DFT results

Q: What does r2SCAN on r2SCAN+rVV10 geometries give for a surface Al atom (bonded to 6 O; 1.7 Å below the adsorbate-free surface's top heavy atom) beside reacted HCl (split into Cl (on Al) and H (on O)) on α-Al$_{2}$O$_{3}$(1$\bar{1}$02) after hydroxylation, with 4.1 OH/nm² in terminal and 4.1 OH/nm² in bridging positions (adsorbed at a surface density of 0.82 × 10¹⁴ per cm²) (remark: other products may be lower)?
A: The ground-state partial charge on Al from Bader analysis is 2.51 e and the Bader atomic charge q(Al) in the core-hole final state, hole charge counted is 2.97 e.